First-principles data

Crystal  Symmetry  Theory  Bulk modulus [GPa]
Zn2SeS  P-4m2  rev-vdW-DF2  65